Calculated properties

PBEsol gives TiRu₂ (Cmmm, #65) an isotropic aggregate VS of 2.700 km/s and an elastic Debye temperature θD of 375.5 K.
WC gives SrRhNiSb₂ (P4/nmm, #129) a DOS within ~0.4 eV of EF of 0.621 states/eV per atom.
HSE06 predicts that InGaP2 (Cmmm) (1 + 1 superlattice) has a computed band gap of 1.79 eV. Experiment gives InGaP2 (phase not stated) a band gap of 1.86 eV (lattice-matched to GaAs; varies with ordering).
PBEsol predicts that Ru₃Co₂Ni (P3m1, #156) has a unit-cell parameter a of 2.626 Å, a unit-cell parameter c of 12.15 Å, a mass per unit volume of 10.98 g/cc, a mean nearest-neighbour distance of 2.498 Å and a Ni–neighbour distance averaged over the 12 closest atoms of 2.566 Å.
MACE-MPA-0 (machine-learned potential) gives Co₂PtPdCuSi (Pmm2, #25) ((1+1) SL) a bulk modulus K of 141 GPa.
r2SCAN+rVV10 predicts that a 2D sheet of TaSe₂ has a WF of 4.76 eV.
r2SCAN predicts that Zr₂Ti₂IrCu (P4/mmm, #123) ((1+1) SL) has a DOS within ~0.4 eV of EF of 0.621 states/eV per atom.
HSE06+D3 predicts that YLuH2ClI3 (P3m1) (2 + 2 superlattice) has a volume of 24.9 Å³/atom.